First-principles data

| crystal | space group | case | functional | remark | result |
|---|---|---|---|---|---|
| Zr6C3N | C2 | - | DFT (PBEsol) | - | bulk modulus B 174 GPa |
| Cd3ZnSe3Te | Cm, monoclinic | - | r²SCAN+rVV10 | - | hole effective mass m_h* harmonically averaged over directions 0.265 m₀ |
| Sb2AsS2 | C2/m, monoclinic | Bi at the As position, 1 in 6 | rev-vdW-DF2 | - | calculated HOMO-LUMO energy gap ΔE_HL 0.131 eV |
| (1 0 1)-oriented Au2ZnAt4 surface | I-42m, tetragonal | 5.7 Å film | HSE06 hybrid DFT | - | calculated min. direct gap 3.154 eV |
| CoPd2Ni9 | P4/mmm | neutral Ni vacancy (site 2 of 4), 48-atom cell | BEEF-vdW | doubtful | total magnetization of the cell 32.03 μ_B |
| Cd2Hg2SeTe3 | Pmm2, orthorhombic | neutral Te vacancy (site 2 of 2), 32-atom cell, from the pure elements | r²SCAN+D3(BJ) | - | defect formation energy 2.1 eV |
| KOsOBr4 | C2/m, monoclinic | - | r²SCAN+D3(BJ) | - | mean spacing of neighbouring layers 6.293 Å |
| W2S3Te | C2/m, monoclinic | 2D sheet, 1 layer | HSE12s | - | calculated band gap 2.0 eV |
| (1 1 0)-oriented TaCoCuAl surface | F-43m, cubic | 6.3 Å film | r²SCAN+rVV10 | - | E_vac − E_F 4.7 eV |
| NiV2F12 | P-1 | neutral Ni-on-V antisite, 45-atom cell | r2SCAN meta-GGA | - | total magnetization of the cell 7 μ_B; largest local magnetic moment (spin contribution) 1.928 μ_B |
| Y6Rh2AlIn5Ge4 | Amm2, orthorhombic | - | r2SCAN meta-GGA | - | formation enthalpy -0.9 eV/atom |
| ScHfZr2N | P2/m | W substituting for Zr, 1 in 12 | r2SCAN meta-GGA | - | density of states within about 0.4 eV of the Fermi energy 0.852 states/eV per atom |
| Hf6O | R-3, rhombohedral | neutral O vacancy, 28-atom cell, O-rich | SevenNet-0 (machine-learned potential) | - | defect formation energy 5.7 eV |
| Zr3GeO8 | I-42m, tetragonal | Co at the Ge position, 1 in 4 | DFT (PBEsol) | doubtful: two programs disagree under PBEsol | substitutional energy 4.2 eV |
| Lu2Te3 | R-3 | (11-20) surface, 11.0 Å film | DFT (PBEsol) | - | EA 4.6 eV |
| Nb6Mn7 | R-3m, rhombohedral | - | BEEF-vdW | doubtful: it includes the strain energy of another functional's geometry | formation enthalpy -0.1 eV/atom |
| Hf2CN | R3m, rhombohedral | neutral Hf vacancy (next to 3 C and 1 N), 28-atom cell | DFT (PBEsol) | - | density of states within about 0.4 eV of the Fermi energy 0.242 states/eV per atom |
| (0 0 1)-oriented inverse perovskite Ba3GeO surface | Pnma, orthorhombic | 11.2 Å film | r²SCAN+D3(BJ) | - | E_surf 0.6 J/m^2 |
| (1 0 0)-oriented AgZn2AlSe4 surface | I-42m, tetragonal | 8.6 Å film | DFT (PBEsol) | - | EA 4.5 eV |
| PdAu4In | - | (100) slab, about 9 Å thick (on the ordered crystal's own axes), with Ni for the outermost Au | HSE06 hybrid DFT | - | DOS spin polarization near E_F -1.00 %; largest local magnetic moment (spin contribution) 0.997 μ_B |
| Cd4ZnHgS3Te3 | Cm, monoclinic | - | DFT (PBEsol) | - | formation enthalpy -0.4 eV/atom |
| ZrTaAg | P4/nmm, tetragonal | - | HSE06 hybrid DFT | - | calculated band gap 0.0 eV |
| (1 0 0)-oriented LiCaBi surface | Pnma, orthorhombic | 11.5 Å film | HSEsol | doubtful: it includes the strain energy of another functional's geometry | E_surf 0.9 J/m^2 |
| Cu9Zn2Ge | P4/mmm | neutral B interstitial, 48-atom cell, from the pure elements | DFT-LDA | doubtful: it includes the strain energy of another functional's geometry | defect formation energy 1.8 eV |